Task: estimate the optB88-vdW result for NbAg2LiS4 (P-42m, tetragonal).
Answer: directionally averaged hole effective mass (harmonic mean) 0.872 m₀

Q: What does r²SCAN+rVV10 give for InScYN3 (Imm2, orthorhombic) (remark: doubtful)?
A: The directionally averaged hole effective mass (harmonic mean) is 0.625 m₀.

Task: estimate the r2SCAN result for MgCaS2 (P4/mmm, tetragonal).
Answer: directionally averaged hole effective mass (harmonic mean) 0.495 m₀ and energy difference ΔE with respect to the R-3m phase 55.36 meV/atom

Task: estimate the PBEsol result for K2SnH6 (Fm-3m).
Answer: directionally averaged hole effective mass (harmonic mean) 0.733 m₀, Voigt–Reuss–Hill shear modulus 8.76 GPa, E_VRH 22.27 GPa, elastic stiffness constant C11 25.90 GPa and elastic stiffness constant C12 11.46 GPa

Task: estimate the HSE06 result for CdGa2SnAs4 (I-42m).
Answer: directionally averaged hole effective mass (harmonic mean) 0.084 m₀

Task: estimate the WC result for ZnMg3Se3Te (Pm, monoclinic).
Answer: directionally averaged hole effective mass (harmonic mean) 0.366 m₀

Q: What does r2SCAN give for Pb2Cd2S3Te (R3m, rhombohedral)?
A: The directionally averaged hole effective mass (harmonic mean) is 0.385 m₀.

Task: estimate the LDA result for Na2SrSiS3Se (Cm, monoclinic).
Answer: directionally averaged hole effective mass (harmonic mean) 1.075 m₀

Task: estimate the r2SCAN result for Zn2CdMgSe4 (Pmm2, orthorhombic).
Answer: directionally averaged hole effective mass (harmonic mean) 0.383 m₀

Task: estimate the HSE06 result for ScYNa2Se4 (P2/m, monoclinic).
Answer: directionally averaged hole effective mass (harmonic mean) 0.412 m₀, Voigt–Reuss–Hill shear modulus 28.11 GPa, E_VRH 69.32 GPa, isotropic Poisson ratio (VRH) 0.233, polycrystalline longitudinal sound velocity 4.373 km s⁻¹ and polycrystalline shear wave velocity 2.581 km s⁻¹

Task: estimate the PBEsol result for CdHgZn2Te4 (Cm).
Answer: directionally averaged hole effective mass (harmonic mean) 0.093 m₀, Voigt–Reuss–Hill shear modulus 18.34 GPa, E_VRH 48.51 GPa, largest normal-mode wavenumber at the simulation cell's Brillouin-zone center 180.1 cm⁻¹, mixing energy relative to HgZnTe2 and CdZnTe2 in the Cm structure 0.554 meV/atom and isotropic Poisson ratio (VRH) 0.323

Q: What does PBEsol give for Mg2RbCsSb2 (P4mm, tetragonal)?
A: The directionally averaged hole effective mass (harmonic mean) is 0.472 m₀, the Voigt–Reuss–Hill shear modulus is 12.61 GPa, the E_VRH is 31.32 GPa, the elastic stiffness constant C11 is 49.52 GPa and the elastic stiffness constant C12 is 6.98 GPa.